First-principles data

With HSE06, we obtain for rhombohedral Na2CuSnCl6 (#146) a density of states within about 0.2 eV of the Fermi level of 0.202 states/eV per atom.
With optB86b-vdW, we obtain for monoclinic IrRu (#12) a volume of 13.9 Å³/atom.
Calculations on tetragonal Ba2PtSe (#123) with WC+SOC (remark: doubtful) yield a hole mass (harmonic mean over directions) of 0.378 m_e.
Calculations on Ga2Sb (P63/mmc) (+2.4% uniaxial strain along [0001]) with HSE06 (remark: without LO-TO splitting) yield a top optical phonon of 134 cm-1.